Calculated properties

According to GGA-PBEsol, RuNi3Co3Al [R3m] has a magnetic moment per atom of 0.68 μB per atom.

At the r²SCAN level, ZnFeSr2O6 [Fm-3m] (6 GPa) shows a magnetic moment per atom of 0.40 μB per atom.